1. gaseous Cu(N2), name: (dinitrogen)copper: CCSD(T)//ωB97X-D3(BJ) (remark: not checked against measurements) IE_v 7.60 eV, adiabatic ionization potential 6.63 eV, EA (vertical) 1.20 eV, adiabatic electron affinity 1.25 eV, VDE of the anion 1.26 eV
2. the gas-phase dissociative electron attachment e⁻ + Hf(GeH3)Cl3 → HfCl3 + GeH3⁻: B2GP-PLYP-D3(BJ)//ωB97X-D3(BJ) (remark: not checked against measurements) thermodynamic threshold (T = 0 K) 1.25 eV
3. Langmuir–Hinshelwood step Al(C₂H₅)(a) + H(a) → Al(a) + C₂H₆(a) on the Al-terminated (100) face of RuAl: harmonic transition-state theory on RPBE//rev-vdW-DF2 log₁₀(k_−1/s⁻¹), reverse step, per site with θ = 1 for each reacting adsorbate, T = 300 °C -3.1
4. interstitial O in amorphous In-Ga-O with an In/Ga atomic ratio of 1/5, at a site where it rests at charge 0 as a peroxide ion, with O bonded to Ga at 1.94 Å, Ga at 1.95 Å, and O bonded to Ga at 1.94 Å, Fermi level at the conduction band minimum, against ½O2: HSE06 (relaxed in HSE06) (remark: a learned potential made the glass; not checked against measurements, and a related check on crystals missed; one site in one model; includes a lasting rearrangement of the glass) defect formation energy, q = -2 -1.41 eV